DFT results

formula; symmetry; method; volume per atom [Å3/atom]
Ba4Bi3CuO12; Im-3m; r2SCAN meta-GGA; 15
MgBeB14; Imma; r2SCAN meta-GGA; 7
W4Mo5Cr; P4/mmm; r2SCAN meta-GGA; 15
Li3YS3; R-3; r2SCAN meta-GGA; 19
K2Cu2IrO6; R-3m; r2SCAN+U; 14
Sc5MgZn4; P4/mmm; r2SCAN meta-GGA; 19
Ag12Zn3Ga; P4/mmm; r2SCAN meta-GGA; 17
Pd4CuAl; C2/m; r2SCAN meta-GGA; 14
Ba2NiSn6; P-3m1; r2SCAN meta-GGA; 29
Rb3PdO2; Pnnm; r2SCAN+rVV10; 24
TiNbP; Pnma; r2SCAN meta-GGA; 15
Hf2NbFe5B2; P4/mbm; r2SCAN meta-GGA; 12